{"compound": "reactant complex (RC) for the addition reaction WOF4 + NH3 → W(NH2)(OH)F4 in the gas phase", "system": "singlet spin state", "method": "PW6B95-D3(BJ)//ωB97X-D3(BJ)", "remark": "not checked against measurements", "relative enthalpy at 298 K (vs. separated reactants) [kJ mol⁻¹]": -66.5}
{"compound": "an isolated pair of neutral Mg and Sn atoms", "system": "lowest electronic state found, spin-unrestricted", "method": "scalar-relativistic ωB97M-V", "remark": "unlike r2SCAN's", "Nα − Nβ at R = 0.9 Å": 0.00}
{"compound": "zinc-blende GeSi", "space_group": "F-43m", "system": "interstitial O, ordered model, neutral, 1e20 defects/cm³", "method": "r2SCAN + T-matrix and Boltzmann transport", "remark": "this method missed its lab check; the real, disordered material conducts heat much less well; rough, as an atom is too loosely held to be harmonic", "phononic thermal conductivity kph at 200 K [W/mK]": 87.8, "phononic thermal conductivity kph at 400 K [W/mK]": 51.7, "phononic thermal conductivity kph at 600 K [W/mK]": 38.0}
{"compound": "Si (silicon)", "system": "Ge substitutional, uncharged defects, concentration 1×10^20 cm^-3", "method": "PBEsol (partly with r2SCAN force constants) + T-matrix and Boltzmann transport", "remark": "the same calculation in r2SCAN missed its lab check", "avg. phonon-defect scattering rate (ΔM only, f = 1 THz) [ns⁻¹]": 0.090, "avg. phonon-defect scattering rate (ΔM only, f = 1.5 THz) [ns⁻¹]": 0.57, "avg. phonon-defect scattering rate (ΔM only, f = 2 THz) [ns⁻¹]": 2.7, "avg. phonon-defect scattering rate (ΔM only, f = 3 THz) [ns⁻¹]": 76, "avg. phonon-defect scattering rate (ΔM only, f = 4 THz) [ns⁻¹]": 51, "avg. phonon-defect scattering rate (ΔM only, f = 6 THz) [ns⁻¹]": 33}
{"compound": "antipolar orthorhombic (Pbca) ZrO2 with La on 12.5% of the cation sites and compensating vacancies on 3.12% of the O sites, with the dopants filling adjacent cation planes in turn, normal to the polar phase's b axis", "system": "stress-free, Zr28La4O62 cell", "method": "HSE06 on r2SCAN+rVV10 geometries", "remark": "not checked against measurements", "theoretical band gap Eg (counting any defect levels) [eV]": 4.9}
{"compound": "gaseous Ru(CO)5⁺", "system": "doublet, cation of: pentacarbonylruthenium", "method": "ωB97X-D3(BJ)", "energy of zero-point vibrations [eV]": 1.137}
{"compound": "freestanding (010)-oriented monoclinic Hf0.5Zr0.5O2 (P21/c) thin film with a thickness of 6 cation layers", "system": "Hf and Zr on alternate atomic planes, top and bottom surfaces each with 1 × (2 F in place of one O) per 27 Å² cell", "method": "LDA on r2SCAN+rVV10 geometries", "remark": "not checked against measurements", "surface energy (mean of both faces, relative to the crystal and free HF and H2O at 0 K) [J/m2]": 0.3, "total energy referenced to the monoclinic (P21/c) bulk crystal and isolated HF and H2O at T = 0 K [meV per cation]": 85.0, "reaction energy relative to the bare film per O replaced by 2 F, consuming HF and releasing H2O (negative if favorable) [eV]": -2.221, "absolute vacuum-level difference between the two surfaces [eV]": 0.24}
{"compound": "isolated neutral Ni–Te atom pair", "system": "lowest electronic state found, head-on collision, vs. center-of-mass energy", "method": "scalar-relativistic MP2", "remark": "not checked against measurements", "distance of closest approach at 30 eV [Å]": 1.334, "distance of closest approach at 100 eV [Å]": 1.089}
{"compound": "clean Si(001)-2×1, with one Ga atom in the nearest like top site that isn't bonded to the site", "system": "reaction SiH3CH3(g) → SiH2CH3* + H* (dissociative adsorption) at the two atoms of one dimer (bare Si and bare Si), 2.36 nm² cell", "method": "r2SCAN+rVV10", "zero-point vibrational energy (ZPVE) correction to the barrier height, measured from the adsorbed state [eV]": -0.02, "difference in zero-point energy between the transition state and the separated reactants [eV]": 0.01, "zero-point vibrational contribution to ΔE_ads in the pre-reaction state [eV]": 0.03, "difference in zero-point energy between the product and the separated reactants (product minus reactants) [eV]": 0.04}
{"compound": "monoclinic hafnium oxide", "space_group": "P21/c", "system": "substitutional Re impurity at the Hf site, most favourable atomic arrangement for each defect charge", "method": "DFT-r2SCAN", "remark": "not checked against measurements", "transition level ε(1+/0) measured from the VBM [eV]": 2.39, "pressure coefficient of the (+1/0) transition level relative to the valence band maximum [meV/GPa]": 35, "pressure derivative of the (+1/0) level depth below the conduction-band minimum [meV/GPa]": -30}
{"compound": "Ir(111), with a quarter layer of O in fcc hollows (2×2), after adsorbing 15.7 Cl per nm²", "system": "reaction 1/2 Cl2(g) → Cl(surface), 1.02 nm² cell", "method": "rev-vdW-DF2//r2SCAN+rVV10", "remark": "r2SCAN+rVV10 missed its lab check; a rebuilt layer, which a real surface needn't reach", "mean energy change of the reaction on going from zero to this coverage [eV]": -0.81, "coverage-averaged reaction energy, 11.8 nm⁻² → this coverage [eV]": -0.29}
{"compound": "amorphous In-Ga-Zn oxide (In:Ga:Zn = 5:1:6)", "system": "In atom (bonded to 4 O at 2.03 to 2.10 Å), defect-free, quenched sample 4", "method": "r2SCAN with semicore states", "remark": "such values missed their lab check, which had only other elements; a learned potential made the glass", "indium-115 quadrupolar coupling C_Q [MHz]": 211}